First-principles data

ZrSnBr<sub>6</sub> in C2/m was studied in MGGAC (remark: doubtful), where its orientationally averaged effective hole mass (harmonic average) equals 0.453 m0.
Within DFT (LDA), Al<sub>3</sub>B<sub>2</sub>As<sub>5</sub> in Imm2 is found to have an orientationally averaged effective hole mass (harmonic average) of 0.209 m0.
Within PBEsol+D3, Ca<sub>2</sub>OCl<sub>2</sub> in P-3m1 is found to have an orientationally averaged effective hole mass (harmonic average) of 1.188 m0.
Within MS2, FeCrSi in F-43m (remark: doubtful: the gap is so narrow that the bands may be inverted) is found to have an orientationally averaged effective hole mass (harmonic average) of 0.957 m0.
Within HLE16, ordered In<sub>0.2</sub>Al<sub>0.8</sub>P<sub>0.8</sub>As<sub>0.2</sub> in R3m is found to have an orientationally averaged effective hole mass (harmonic average) of 0.428 m0.
ScY<sub>2</sub>LaO<sub>6</sub> in Cm was studied in DFT (r2SCAN), where its orientationally averaged effective hole mass (harmonic average) equals 1.185 m0.
Within DFT-PBEsol, Sc<sub>2</sub>GeO<sub>5</sub> in I4<sub>1</sub>/amd is found to have an orientationally averaged effective hole mass (harmonic average) of 0.736 m0, a Hill-averaged shear modulus G<sub>H</sub> of 77.49 GPa, a Young's modulus E in the Hill approximation of 200.1 GPa, a c<sub>11</sub> of 320.9 GPa, a c<sub>12</sub> of 117.4 GPa and a c<sub>13</sub> of 106.0 GPa.
Within hybrid DFT (HSE06), HfCs<sub>2</sub>Br<sub>4</sub>ClI in I4mm is found to have an orientationally averaged effective hole mass (harmonic average) of 0.991 m0 and an energy of mixing ΔE<sub>mix</sub> (reference states: Cs<sub>2</sub>HfBr<sub>5</sub>I and Cs<sub>2</sub>HfCl<sub>5</sub>I, both in space group I4mm) of 0.855 meV per atom.
Within DFT-PBEsol, ordered Zn<sub>0.5</sub>Cd<sub>0.25</sub>Hg<sub>0.25</sub>Te in I-42m is found to have an orientationally averaged effective hole mass (harmonic average) of 0.101 m0.
Pb<sub>2</sub>Cl<sub>5</sub>F in I4mm was studied in GLLB-SC, where its orientationally averaged effective hole mass (harmonic average) equals 1.031 m0.
Y5ScN6 in C2/m was studied in DFT (r2SCAN), where its orientationally averaged effective hole mass (harmonic average) equals 0.384 m0.
Within r²SCAN+D3(BJ), a 2D sheet of ThOHCl in R-3m (number of layers: 3) is found to have an orientationally averaged effective hole mass (harmonic average) of 3.047 m0.
Within r²SCAN+D4, K<sub>4</sub>Cs<sub>2</sub>I<sub>5</sub>Br in Amm2 is found to have an orientationally averaged effective hole mass (harmonic average) of 1.245 m0 and an energy of mixing ΔE<sub>mix</sub> (reference states: CsK<sub>2</sub>Br<sub>3</sub> and CsK<sub>2</sub>I<sub>3</sub>, both in space group I4/mmm) of 10.36 meV per atom.
A 2D sheet of ReTe<sub>2</sub> (rhenium ditelluride) in P-1 (number of layers: 2) was studied in rVV10, where its orientationally averaged effective hole mass (harmonic average) equals 1.239 m0.
Al<sub>5</sub>Sc<sub>3</sub>Y<sub>16</sub>O<sub>36</sub> in P1 was studied in DFT-PBEsol (remark: doubtful), where its orientationally averaged effective hole mass (harmonic average) equals 5.232 m0.
Zn<sub>2</sub>SrSb<sub>2</sub>O<sub>8</sub> in P-3 was studied in hybrid DFT (HSE06) (remark: doubtful), where its orientationally averaged effective hole mass (harmonic average) equals 5.426 m0.
Within DFT (r2SCAN), K<sub>2</sub>CsBr<sub>3</sub> in Immm is found to have an orientationally averaged effective hole mass (harmonic average) of 1.547 m0.
Within DFT (r2SCAN), CaMg3Ge8O20 in Pm (remark: doubtful) is found to have an orientationally averaged effective hole mass (harmonic average) of 2.631 m0.
VCu<sub>3</sub>SeS<sub>3</sub> in R3m was studied in DFT (r2SCAN), where its orientationally averaged effective hole mass (harmonic average) equals 0.685 m0 and its energy of mixing ΔE<sub>mix</sub> (reference states: Cu<sub>3</sub>VSe<sub>4</sub> and Cu<sub>3</sub>VS<sub>4</sub>, both in space group P-43m) equals -2.03 meV per atom.
RhAsP in P2<sub>1</sub>/c was studied in rev-vdW-DF2, where its orientationally averaged effective hole mass (harmonic average) equals 0.238 m0.
Within DFT (r2SCAN), CuYOS in P4/nmm is found to have an orientationally averaged effective hole mass (harmonic average) of 0.890 m0.
MgPb6S7 in C2/m was studied in MS0, where its orientationally averaged effective hole mass (harmonic average) equals 0.275 m0.
ordered Mg<sub>0.25</sub>Hg<sub>0.25</sub>Zn<sub>0.5</sub>S in Cm was studied in vdW-DF-C09, where its orientationally averaged effective hole mass (harmonic average) equals 0.540 m0.
YBiC3N6 in R3c was studied in DFT (r2SCAN) (remark: doubtful), where its orientationally averaged effective hole mass (harmonic average) equals 1.386 m0.